formula  space group  functional  result
Pd2PtAg  Cmmm  r2SCAN  C44 82.3 GPa; C55 39.0 GPa; C66 83.3 GPa
BaMg2Pb2  P4/nmm  r2SCAN  C11 59.1 GPa; C12 26.7 GPa; C13 22.7 GPa; C33 65.6 GPa; C44 21.0 GPa; C66 21.3 GPa